DFT results

compound, symmetry, theory, result
Al₂FeNiRh₂Ti₂, P4̄m2, r²SCAN, ⟨V_Bader⟩(Ti) 9.1 Å^3; ⟨V_Bader⟩(Fe) 15.3 Å^3; ⟨V_Bader⟩(Ni) 15.4 Å^3; ⟨V_Bader⟩(Rh) 22.1 Å^3; ⟨V_Bader⟩(Al) 6.5 Å^3
Cr₂MnO₂₄P₆V₃, P1, r²SCAN+U, ⟨V_Bader⟩(Mn) 9.8 Å^3; ⟨V_Bader⟩(Cr) 8.8 Å^3; ⟨V_Bader⟩(V) 7.5 Å^3; ⟨V_Bader⟩(P) 2.8 Å^3; ⟨V_Bader⟩(O) 14.7 Å^3